First-principles data

crystal  space group  functional  result
ScMoSnN  P-6m2  DFT (PBEsol)  elastic stiffness coefficient c33 269.8 GPa; elastic stiffness coefficient c44 76.20 GPa; ν_VRH 0.293; polycrystalline longitudinal sound velocity 5.765 km/s; polycrystalline transverse sound velocity 3.120 km/s; θD^el 419.0 K
AlSiTe3  P-31m  rVV10  volume 30 Å³ per atom